Computed values

Calculations on a (010)-oriented CoNi5 surface [Cmmm, orthorhombic] (film 10.4 angstroms in thickness) with r2SCAN+rVV10 yield a density of states within about 0.2 eV of the Fermi energy of 1.077 states/eV per atom, a spin polarization around the Fermi energy of -79.37 % and a highest spin moment of any atom of 2.068 Bohr magnetons. With DFT-HSE06, we obtain for a (110)-oriented Cu5Al4 surface [I4/mmm, tetragonal] (film 5.6 angstroms in thickness) (remark: doubtful) a density of states within about 0.2 eV of the Fermi energy of 0.282 states/eV per atom.